Computed values

Q: What does r²SCAN give for Cs3SiS3 (C2/m)?
A: The band gap E$_g$ neglecting spin-orbit coupling (r2SCAN) is 2.94 eV.